LDA gives PbLiSeF in P4/nmm an electron effective mass of 0.29 m0.

TASK gives CuHg$_2$GaTe$_4$ in I$\bar{4}$ an electron effective mass of 0.03 m0.